{"formula": "TiPd3", "sg": "I4/mmm", "case": "neutral Pd vacancy (site 1 of 2), 32-atom cell, Pd-rich", "xc": "r2SCAN", "formation energy [eV]": 1.71}
{"formula": "B1 Cl2 Cs1 O3 Zn2", "sg": "#155", "case": "neutral native boron interstitial, 36-site supercell, all Δμ = 0 relative to the elemental phases", "xc": "r2SCAN+rVV10", "remark": "doubtful: it includes the strain energy of another functional's geometry", "formation energy [eV]": 3.17}
{"formula": "ZnSnO3", "sg": "R32", "case": "neutral Cu interstitial, 40-atom cell, from the pure elements", "xc": "PBEsol", "formation energy [eV]": 2.94}
{"formula": "Ca1 Pt2", "sg": "#194", "case": "neutral calcium on the platinum site (site 1 of 2), 36-atom simulation cell, Pt-rich chemical potentials", "xc": "HSE06", "remark": "doubtful: it includes the strain energy of another functional's geometry", "formation energy [eV]": 3.40}
{"formula": "Li9 N1 S3", "sg": "#221", "case": "neutral lithium vacancy (8-fold site), 52-site supercell, all Δμ = 0 relative to the elemental phases", "xc": "LDA", "remark": "doubtful: it includes the strain energy of another functional's geometry", "formation energy [eV]": 1.99}
{"formula": "As2 Cd1", "sg": "#92", "case": "neutral hydrogen interstitial defect, 24-atom simulation cell, As-rich chemical potentials", "xc": "r2SCAN+D3(BJ)", "remark": "doubtful: it includes the strain energy of another functional's geometry", "formation energy [eV]": 1.31}
{"formula": "Ge1 Sc2 Se4", "sg": "#160", "case": "neutral scandium vacancy (site 1 of 2), 28-site supercell, all Δμ = 0 relative to the elemental phases", "xc": "LDA", "remark": "doubtful: it includes the strain energy of another functional's geometry", "formation energy [eV]": 5.75}
{"formula": "In1 Nb2 Rh2 Sb1", "sg": "#122", "case": "neutral rhodium on the antimony site, 24-site supercell, all Δμ = 0 relative to the elemental phases", "xc": "PBEsol", "formation energy [eV]": 3.86}